Computed values

| Crystal | Symmetry | System | Functional | Remark | Result | measured |
|---|---|---|---|---|---|---|
| Sc2Te2S | Fddd | - | r2SCAN+rVV10 | - | volume per atom 26.4 Å³/atom | - |
| CaLaMgTaO6 | P-1 | - | evGW0 | - | theoretical band gap Eg 7.26 eV | - |
| ZrTi2O6 | Pnma | - | r2SCAN+U | - | formation energy per atom -3.48 eV/atom | - |
| magnesium arsenide | P4_2/nmc | - | DFT (r2SCAN) | - | D_calc 3.10 g/cc; E_coh per atom 2.92 eV/atom | Mg3As2 (phase not stated): density 3.148 g/cm³ (298 K, cubic) |
| triniobium aluminide | P4_2/n | (100) slab | DFT (r2SCAN) | - | surface energy per unit area 2.14 J/m² | - |
| Mn3CSb | R-3m | - | DFT (r2SCAN) | - | D_calc 7.15 g/cc; E_coh per atom 4.06 eV/atom; N(EF) 0.496 per eV per atom | - |
| indium vanadate | I4_1/a | (101) slab | DFT (r2SCAN) | - | surface energy per unit area 0.87 J/m² | - |
| MgNiTi4N6 | P2_1/m | - | DFT (r2SCAN) | - | shear elastic modulus 93 GPa; tensile modulus 246 GPa | - |
| Ta17CrC9 | P3m1 | double counting: fixed, bands: pbesol, kelvin: 600 | PBEsol+DMFT at 600 K with a fixed double counting, paramagnetic | - | DMFT-calculated electronic gap of the paramagnet 0.0 eV; mass enhancement m*/m from DFT+DMFT 1.21; γ per formula unit (DMFT) 26.3 mJ/(mol K²); long-lived local magnetic moment (DMFT) 0.78 μ_B; instantaneous local moment from dynamical mean-field theory 2.19 μ_B | - |
| orthorhombic perovskite barium metaplumbate | - | (010) slab | DFT (r2SCAN) | may be polar | surface energy per unit area 0.97 J/m² | - |
| iridium diselenide | P-3m1 | - | DFT (r2SCAN) | - | D_calc 8.68 g/cc; E_coh per atom 4.37 eV/atom | - |
| MnRuO3(SO4) | P-3 | - | r2SCAN+U+rVV10 | the magnetic order is undecided | magnetic moment 0.10 Bohr magnetons per atom | - |
| Mn2W2O9 | C2/c | - | DFT (r2SCAN) | - | highest magnetic moment on any atom 3.14 μ_B; net magnetization 0.00 T; energy of the lowest non-ferromagnetic order relative to the ferromagnetic state -83 meV per magnetic atom | - |
| CsInSiO4 | R3 | - | r2SCANh | - | theoretical Eg (direct) 4.72 eV; D_calc 4.21 g/cc | - |
| NaCoTaO4 | P1 | - | r2SCAN+U | - | D_calc 6.88 g/cc; formation energy ΔEcp relative to the most competing phases 44 meV atom⁻¹ | - |
| Co3RhSi2 | R-3m | - | DFT (r2SCAN) | - | D_calc 8.06 g/cc; formation energy ΔEcp relative to the most competing phases 19 meV atom⁻¹; E_coh per atom 5.26 eV/atom; N(EF) 0.48 per eV per atom | - |
| MnAuGe | Cmcm | - | DFT (r2SCAN) | - | volume per atom 16.9 Å³/atom | - |
| Be2TeSe | Pna2_1 | - | r2SCAN+rVV10 | - | D_calc 4.75 g/cc; formation energy ΔEcp relative to the most competing phases 32 meV atom⁻¹; E_coh per atom 3.92 eV/atom | - |
| Cu2Sn3SiN4 | P2_1 | - | r2SCAN+rVV10 | - | formation energy per atom -0.21 eV/atom | - |
| Cu7MgO8 | P-1 | - | r2SCAN+U+rVV10 | - | bulk modulus B0 138 GPa | - |
| ScMoO2 | P-1 | - | DFT (r2SCAN) | - | volume per atom 12.2 Å³/atom | - |
| Cs8CrO5(N3)3F | C2 | - | DFT (r2SCAN) | - | theoretical Eg (direct) 0.81 eV; theoretical band gap including spin-orbit coupling 0.80 eV | - |
| ZnNiGeO4 | Imma | - | r2SCAN+U | - | highest magnetic moment on any atom 1.68 μ_B; net magnetization 0.00 T; energy of the lowest non-ferromagnetic order relative to the ferromagnetic state -5.8 meV per magnetic atom | - |
| Zn2OSe | I-42d | - | r2SCAN+rVV10 | - | magnetic moment 0.00 Bohr magnetons per atom | - |